Calculated properties

hybrid DFT (HSE06) gives the (100) tetragonal IrThSi3 surface [I4mm] (slab thickness = 8.5 Å) a vacuum work function of 4.10 eV.
PBEsol0 predicts that Nb substituting for Hf in SrPbHf2O6 [Amm2] (1 in 6) has a calculated largest spacing between adjacent energy levels near the Fermi level of 2.645 eV, a calculated E_LUMO − E_HOMO of 2.273 eV, a net spin magnetic moment per cell of 1 Bohr magnetons and a maximum spin magnetic moment on a single atom of 0.469 Bohr magnetons.
DFT (r2SCAN) predicts that trigonal NbTa2Hf3C6 [P-3m1] has a DOS within ~0.4 eV of E_F of 0.265 states/eV per atom.
r2SCAN+rVV10 gives a sheet of ZrSnSe4 [Imm2] (2 layers) a ⟨d_NN⟩ of 2.588 angstrom, a thickness t measured between outermost atomic centres of 11.94 angstrom and an average layer-to-layer distance of 7.562 angstrom.
hybrid DFT (HSE06) predicts that the (110) tetragonal VNbTi surface [P4/nmm] (slab thickness = 6.7 Å) has a vacuum work function of 4.63 eV.
PET-OMAD-S (machine-learned potential) gives the (100) surface of LiSrBi [P4/nmm] (12.0 Å film) an E_surf of 0.70 J/m2.
PBEsol+DMFT gives tetragonal PtFe8 [I4/mmm] a maximum long-time d-shell magnetic moment in the paramagnetic phase of 1.975 Bohr magnetons and a largest instantaneous d-electron local moment of 2.439 Bohr magnetons.
DFT-PBEsol gives rhombohedral MgBaS2O8 [R-3] a static ε_r of 8.1.
rVV10 predicts that tetragonal Co2CaBP [I4mm] has a DOS within ~0.2 eV of E_F of 0.380 states/eV per atom.
LC-ωPBE predicts that the neutral F_i defect in trigonal NiLaO6At [P312] (27-atom supercell) has a calculated E_LUMO − E_HOMO of 5.784 eV, a net spin magnetic moment per cell of 1 Bohr magnetons and a maximum spin magnetic moment on a single atom of 0.155 Bohr magnetons.
LAK predicts that a sheet of LaOAt has an E_vac − E_CBM of 2.52 eV.
HISS+SOC predicts that the (110) surface of Ba2Nb2O7 [C2/m] (18.6 Å film) has an E_vac − E_CBM of 1.49 eV.
hybrid DFT (HSE06) predicts that the (100) tetragonal Cu2RhTi surface [I4/mmm] (slab thickness = 7.1 Å) has a DOS within ~0.2 eV of E_F of 0.374 states/eV per atom.
DFT-PBEsol predicts that the (110) tetragonal ordered Ba0.5Sr0.25Ca0.25 surface [P4mm] (slab thickness = 16.9 Å) has an E_surf of 0.41 J/m2.
r2SCAN+D3(BJ)-ATM predicts that the (110) tetragonal ZnZrSc4 surface [P4/mmm] (slab thickness = 9.1 Å) has a vacuum work function of 3.15 eV.
PET-OMat-S (machine-learned potential) gives monoclinic Ni3PdCo [Cm] a mean atomic volume of 11.8 Å³/atom.
hybrid DFT (HSE06) gives the (110) cubic InNiPdY surface [F-43m] (slab thickness = 7.0 Å) (remark: doubtful: it includes the strain energy of another functional's geometry) an E_surf of 1.09 J/m2.
BEEF-vdW gives a neutral As vacancy (site 2 of 3) in In4PAs3 [Pmn21] (32-atom cell, from the pure elements) (remark: doubtful: it includes the strain energy of another functional's geometry) a ΔE_f of 1.58 eV.
r2SCAN+rVV10 predicts that the Cd_Ga defect (site 1 of 2) in monoclinic Al3Ga2In3As8 [Cm] (1 out of 6) (remark: doubtful: it includes the strain energy of another functional's geometry) has an energy of substitution of 1.08 eV.
vdW-DF2 gives the (100) tetragonal BiUTe surface [P4/nmm] (slab thickness = 6.5 Å) a DOS within ~0.2 eV of E_F of 1.190 states/eV per atom, a spin polarization near the Fermi level of 78.43 % and a maximum spin magnetic moment on a single atom of 2.504 Bohr magnetons.
DFT (r2SCAN) predicts that the neutral Va_O defect (site 1 of 3) in orthorhombic V3O7 [Pmmn] (40-atom host supercell, O-rich regime) (remark: doubtful: it includes the strain energy of another functional's geometry) has a ΔE_f of 2.45 eV.
DFT (r2SCAN) gives orthorhombic Ca2Sr2SiGe [Imma] an average electron effective mass of 0.38 m0.
DFT-PBEsol predicts that the Pb_Al defect in cryolite (AlNa3F6) (1 out of 4) (remark: doubtful: two programs disagree under PBEsol) has an energy of substitution of 7.50 eV.
PBEsol+DMFT gives the (110) surface of MoMn2Al [Fm-3m] (6.2 Å film) a maximum long-time d-shell magnetic moment in the paramagnetic phase of 3.316 Bohr magnetons and a largest instantaneous d-electron local moment of 3.524 Bohr magnetons.